{"compound": "AgCuFr2O4", "space_group": "Amm2", "method": "HSE06", "remark": "doubtful: it includes the strain energy of another functional's geometry", "ΔH_mix relative to FrCuO2 (Cmcm) and FrAgO2 (Cmcm) [meV atom⁻¹]": 7.692}